Simulation summary

Crystal & Space group & Theory & Result \\
\hline
La4N2S & C2/m & r2SCAN & electric field gradient (EFG) V$_{zz}$ at nitrogen nuclei 0.51 ×10²¹ V/m²; asymmetry parameter of the electric field gradient at N 0.90; magnitude of the N quadrupole coupling constant 0.253 MHz; max. NQR freq. (N) 0.247 MHz; electric field gradient (EFG) V$_{zz}$ at sulfur nuclei 1.18 ×10²¹ V/m²; asymmetry parameter of the electric field gradient at S 0.49 \\
Ti$_{4}$SbN$_{2}$S & P$\bar{6}$m2, #187 & r2SCAN & electric field gradient (EFG) V$_{zz}$ at antimony nuclei -20.0 ×10²¹ V/m²; asymmetry parameter of the electric field gradient at Sb 0.00; magnitude of the Sb quadrupole coupling constant 262 MHz; max. NQR freq. (Sb) 78.6 MHz; electric field gradient (EFG) V$_{zz}$ at nitrogen nuclei -0.25 ×10²¹ V/m²; asymmetry parameter of the electric field gradient at N 0.00 \\
cesium europium silver telluride CsEuAg$_{2}$Te$_{4}$ & P4mm, #99 & r2SCAN+rVV10 & electric field gradient (EFG) V$_{zz}$ at europium nuclei 2.28 ×10²¹ V/m²; asymmetry parameter of the electric field gradient at Eu 0.00; magnitude of the Eu quadrupole coupling constant 49.7 MHz; max. NQR freq. (Eu) 14.9 MHz \\
scandium chromium antimonide Sc$_{6}$CrSb$_{2}$ & P$\bar{6}$2m, #189 & r2SCAN & electric field gradient (EFG) V$_{zz}$ at chromium nuclei 3.71 ×10²¹ V/m²; asymmetry parameter of the electric field gradient at Cr 0.00; magnitude of the Cr quadrupole coupling constant 13.4 MHz; max. NQR freq. (Cr) 6.72 MHz; electric field gradient (EFG) V$_{zz}$ at antimony nuclei 1.55 ×10²¹ V/m²; asymmetry parameter of the electric field gradient at Sb 0.00 \\
Y3ZrP4 & Cmmm & r2SCAN & electric field gradient (EFG) V$_{zz}$ at zirconium nuclei 1.12 ×10²¹ V/m²; asymmetry parameter of the electric field gradient at Zr 0.92; magnitude of the Zr quadrupole coupling constant 4.78 MHz; max. NQR freq. (Zr) 1.28 MHz \\
ZrYPSe & R3m, #160 & r2SCAN & electric field gradient (EFG) V$_{zz}$ at phosphorus nuclei 0.33 ×10²¹ V/m²; asymmetry parameter of the electric field gradient at P 0.00; electric field gradient (EFG) V$_{zz}$ at selenium nuclei 1.96 ×10²¹ V/m²; asymmetry parameter of the electric field gradient at Se 0.00 \\
PbBa$_{2}$B$_{6}$O$_{12}$ & R$\bar{3}$, #148 & r2SCAN & electric field gradient (EFG) V$_{zz}$ at barium nuclei 10.2 ×10²¹ V/m²; asymmetry parameter of the electric field gradient at Ba 0.00; magnitude of the Ba quadrupole coupling constant 58.5 MHz; max. NQR freq. (Ba) 29.2 MHz; electric field gradient (EFG) V$_{zz}$ at lead nuclei -14.2 ×10²¹ V/m²; asymmetry parameter of the electric field gradient at Pb 0.00 \\
Mn$_{3}$SnP$_{6}$O$_{24}$ & P1, #1 & r2SCAN+U & electric field gradient (EFG) V$_{zz}$ at tin nuclei 1.35 ×10²¹ V/m²; asymmetry parameter of the electric field gradient at Sn 0.97 \\